Calculated properties

* tetragonal yttrium scandium aluminum nitride (YSc2AlN4) (I-4m2, tetragonal): LDA (remark: doubtful: the cell and its end members may not have kept one structure) energy of mixing from YSc3N4 and YAl3N4 in the I4/mmm structure 73.53 meV/atom